DFT results

BEEF-vdW predicts that tetragonal Ti₄FeRh (No. 123) (remark: doubtful: it includes the strain energy of another functional's geometry) has an E_f of -0.41 eV per atom.

PBEsol+D3(BJ) gives orthorhombic Mg₅Sb (No. 65) (remark: doubtful: it includes the strain energy of another functional's geometry) an E_f of -0.12 eV per atom.

r2SCAN+D3(BJ) predicts that a nanosheet of rhombohedral SbAt₃ (No. 148) (1 layer thick) has an E_f of -0.45 eV per atom.

DFT-LDA gives CaScMg4Cu4 (P-1) an E_f of -0.05 eV per atom.

PET-OMat-S (machine-learned potential) predicts that monoclinic LaY₅C₃Se₃ (No. 8) has an E_f of -1.17 eV per atom.

DFT (PBEsol) gives Ru2Rh3Co5 (P3m1) an E_f of 0.09 eV per atom.

HSE06 hybrid DFT gives triclinic Sr₂Ga₂TaNbO₁₀ (No. 2) an E_f of -2.79 eV per atom.

MACE-MPA-0 (machine-learned potential) predicts that monoclinic Y₂CoIr₂Rh (No. 12) has an E_f of -0.67 eV per atom.

HSE06 hybrid DFT gives monoclinic Ir₄AlIn₂Sn₃ (No. 10) an E_f of -0.42 eV per atom.

r2SCAN meta-GGA gives Zr4IrPtNi2Ge8 (Cm) (remark: doubtful: it includes the strain energy of another functional's geometry) an E_f of -0.48 eV per atom.

DFT-LDA predicts that ZrAu (P4/mmm) has an E_f of -0.57 eV per atom.

r2SCAN+rVV10 gives VWIrRh5 (Amm2) (remark: doubtful: it includes the strain energy of another functional's geometry) an E_f of -0.38 eV per atom.

r2SCAN meta-GGA gives monoclinic Na₂LaYTe₃S (No. 6) an E_f of -1.72 eV per atom.

DFT-LDA predicts that tetragonal Lu₂SbPO₈ (No. 111) (remark: doubtful: it includes the strain energy of another functional's geometry) has an E_f of -2.90 eV per atom.

DFT (PBEsol) gives hexagonal yttrium indate (No. 185) an E_f of -2.65 eV per atom.

LAK gives trigonal Mg₂MnBr₆ (No. 162) (remark: doubtful: it includes the strain energy of another functional's geometry) an E_f of -1.71 eV per atom.

MS-B86bl gives monoclinic Mg₂GaAl₂ (No. 10) an E_f of -0.03 eV per atom.

HSE06 hybrid DFT gives rhombohedral ordered ScP₀.₅As₀.₅ (No. 166) (remark: doubtful: it includes the strain energy of another functional's geometry) an E_f of -1.66 eV per atom.

DFT-LDA predicts that CsAsH2 (Cm) (remark: doubtful: it includes the strain energy of another functional's geometry) has an E_f of -0.27 eV per atom.

OFR2 predicts that MoPt3 (P63/mmc) has an E_f of -0.25 eV per atom.

SevenNet-l3i5 (machine-learned potential) predicts that tetragonal Sr₂Sb₂Te (No. 139) has an E_f of -1.04 eV per atom.

HSE06 hybrid DFT gives orthorhombic Au₄SnGeSb₂ (No. 74) an E_f of 0.06 eV per atom.

r2SCAN meta-GGA gives monoclinic In₄AlGaAs₄Sb₂ (No. 12) an E_f of -0.10 eV per atom.

HSE06 hybrid DFT gives orthorhombic Ca₂IrPtSn₄ (No. 38) an E_f of -0.72 eV per atom.